| Crystal | Symmetry | System | Method | Adsorption energy of whole H2 in r2SCAN [eV] |
|---|---|---|---|---|
| SrCu9Al4 | I4/mcm | (001) surface | r2SCAN | -0.08 |
| rhombohedral Li5Ni8Cu3Bi8(0001) slab | R-3m | - | r2SCAN | -0.31 |
| IrPS | Pca21 | (010) surface | r2SCAN | -0.48 |
| orthorhombic molybdenum dioxide (MoO2) | Pnma | (011) slab | r2SCAN | -0.38 |
| cubic Tb3AlBr3(100) slab | Pm-3m | - | r2SCAN | -0.30 |
| tetragonal TaMo2O6(110) slab | P4_2/mnm | - | r2SCAN | -0.42 |
| orthorhombic Sr2ThO4(111) slab | Pbam | - | r2SCAN | -0.16 |
| orthorhombic Li4MgO3(010) slab | Imm2 | - | r2SCAN | -0.09 |
| tetragonal Ba3Pb2O3(001) slab | P4/nmm | - | r2SCAN | -0.09 |
| tetragonal Ba4P2S(100) slab | I-42d | - | r2SCAN | -0.10 |
| Zr7N8 | Fm-3m | (100) surface | r2SCAN | -0.14 |
| orthorhombic NbMoO4(001) slab | Pbcn | - | r2SCAN | -0.36 |
| orthorhombic CaCo3O6(310) slab | Cmcm | - | r2SCAN | -0.16 |
| rhombohedral Lu3ScO6(21-31) slab | R-3 | - | r2SCAN | -0.23 |
| orthorhombic MgCoGa2(011) slab | Pnma | - | r2SCAN | -0.07 |
| CrB-type yttrium monosilicide(010) slab | - | - | r2SCAN | -0.17 |
| cubic Sr3Nb4O12(100) slab | Im-3 | - | r2SCAN | -0.21 |
| Rh2SnTe | P21/m | (001) surface | r2SCAN | -0.35 |
| NiSnGe2As4 | I-42m | (112) surface | r2SCAN | -0.19 |
| LiPd2ScTe2 | R-3m | (0001) surface | r2SCAN | -0.08 |
| TlCu6Pd25S14 | Pm | (10-1) surface | r2SCAN | -0.72 |
| monoclinic MnCr3O6(001) slab | P2_1 | - | r2SCAN | -0.28 |
| full-Heusler LiIrGa2(111) slab | - | - | r2SCAN | -0.09 |
| triclinic Sc4SeS4(103) slab | P-1 | - | r2SCAN | -0.18 |
| Pd4InAl | Pmc21 | (010) surface | r2SCAN | -0.18 |
| orthorhombic NbGaSi(110) slab | Fdd2 | - | r2SCAN | -0.45 |
| tetragonal Mg2Sc2Ti5O2N7(001) slab | I4/mmm | - | r2SCAN | -0.08 |
| monoclinic Ba13In14OSe12(010) slab | Cm | - | r2SCAN | -0.09 |
| tetragonal Cu2RhSiSe4(101) slab | I-42m | - | r2SCAN | -0.37 |
| orthorhombic YPdSb(210) slab | Pnma | - | r2SCAN | -0.21 |
| K2NiF4-type Sr2MoO4(001) slab | - | - | r2SCAN | -0.10 |
| tetragonal potassium osmate (K2OsO4) | I4/mmm | (001) slab | r2SCAN | -0.07 |